First-principles data

kesterite copper zinc silicon selenide, calculated at 300 K by DFT-r2SCAN → median mean free path of heat-carrying phonons 140 nm, median group speed of heat-conducting phonon modes 2.4 km s⁻¹, median phonon scattering time for heat-carrying modes 45 ps
orthorhombic SnVO4 (Cmmm), calculated at 300 K by r2SCAN+U → median mean free path of heat-carrying phonons 34 nm, median group speed of heat-conducting phonon modes 4.1 km s⁻¹, median phonon scattering time for heat-carrying modes 7.7 ps
trigonal chromium(III) selenide (P-31c), calculated at 300 K by DFT-r2SCAN → median mean free path of heat-carrying phonons 51 nm, median group speed of heat-conducting phonon modes 2.4 km s⁻¹, median phonon scattering time for heat-carrying modes 19 ps
orthorhombic NbSn2 (Fddd), calculated at 300 K by DFT-r2SCAN → median mean free path of heat-carrying phonons 37 nm, median group speed of heat-conducting phonon modes 2.3 km s⁻¹, median phonon scattering time for heat-carrying modes 15 ps
tetragonal MgHfN2 (I41/amd), calculated at 300 K by DFT-r2SCAN → median mean free path of heat-carrying phonons 240 nm, median group speed of heat-conducting phonon modes 4.1 km s⁻¹, median phonon scattering time for heat-carrying modes 59 ps
B19 MoRh (Pmma), at 300 K by DFT-r2SCAN → median mean free path of heat-carrying phonons 26 nm, median group speed of heat-conducting phonon modes 2.2 km s⁻¹, median phonon scattering time for heat-carrying modes 12 ps
perovskite TlCoF3, calculated at 300 K by r2SCAN+U → median mean free path of heat-carrying phonons 3.3 nm, median group speed of heat-conducting phonon modes 2.1 km s⁻¹, median phonon scattering time for heat-carrying modes 1.3 ps
tetragonal Ba3Sn2O7 (I4/mmm), calculated at 300 K by DFT-r2SCAN → median mean free path of heat-carrying phonons 35 nm, median group speed of heat-conducting phonon modes 2.9 km s⁻¹, median phonon scattering time for heat-carrying modes 12 ps
CuCo4InSe8 (F-43m), at 600 K by DFT-r2SCAN → median mean free path of heat-carrying phonons 41 nm, median group speed of heat-conducting phonon modes 2.4 km s⁻¹, median phonon scattering time for heat-carrying modes 16 ps
cubic MgCr5Se8 (F-43m), calculated at 300 K by DFT-r2SCAN → median mean free path of heat-carrying phonons 38 nm, median group speed of heat-conducting phonon modes 2.3 km s⁻¹, median phonon scattering time for heat-carrying modes 15 ps
orthorhombic BaSrMgSbAs (Cmc21), calculated at 600 K by r2SCAN+rVV10 → median mean free path of heat-carrying phonons 11 nm, median group speed of heat-conducting phonon modes 1.8 km s⁻¹, median phonon scattering time for heat-carrying modes 5.8 ps
CuAlSnSe4 (I-4), at 600 K by r2SCAN+rVV10 → median mean free path of heat-carrying phonons 45 nm, median group speed of heat-conducting phonon modes 2.0 km s⁻¹, median phonon scattering time for heat-carrying modes 21 ps